Computed values

orthorhombic Fe2OF3 [No. 31]; PBE (remark: not the ground state; doubtful: the cells may be in different spin or electronic states, so their differences needn't come from the stated change); V/N: 12.0 Å³/atom